First-principles data

compound  case  method  remark  median migration energy Em of 5 model cells (deepest site to the peak of the lowest-barrier path across the glass) [eV]
organosilicate glass (SiCOH) with one methyl group to three Si (modelled as Si30C10O55H30)  one N2 molecule  r²SCAN on r²SCAN+rVV10 geometries  not checked against measurements; the glass is a bond-switching model; in some cells what the saddle joins is unconfirmed, or the top is approximate, as no saddle converged, or the barrier is only a lower bound for its path, or a structure isn't fully relaxed  0.72